fcc Cu symmetric tilt Σ5 (310)/[001] GB with Ni solute, one solute atom per 0.81 nm² / r2SCAN meta-GGA (remark: only its sign was checked against measurements) / solute-induced change in the work of separation per solute atom in the Rice-Wang model, lowest-energy site on either fracture surface (negative = embrittling): -0.01 eV / change in ideal work of separation per area, solute in its most stable free-surface site on either side: 0.00 J/m²
cleavage of the AsOBr–O bond in gas-phase AsO2Br / B2GP-PLYP-D3(BJ)//ωB97X-D3(BJ) (remark: not checked against measurements) / bond dissociation energy at 0 K: 2.83 eV